Calculated properties

interstitial H in amorphous InGaZnO4 of low density (4.75 g/cm³) (168-atom sample no. 7) was studied in DD-PBE0 + transition-state theory with r2SCAN prefactors (remark: a learned potential made the glass; the activation energy is too high, to judge by measurements), where its trap-limited defect diffusivity at 100 °C as log10(D in cm²/s), E<sub>F</sub> at the CBM, trapping in charge state -1 equals -37.4, its trap-limited defect diffusivity at 200 °C as log10(D in cm²/s), E<sub>F</sub> at the CBM, trapping in charge state -1 equals -29.6, its trap-limited defect diffusivity at 300 °C as log10(D in cm²/s), E<sub>F</sub> at the CBM, trapping in charge state -1 equals -24.6 and its trap-limited defect diffusivity at 400 °C as log10(D in cm²/s), E<sub>F</sub> at the CBM, trapping in charge state -1 equals -21.1.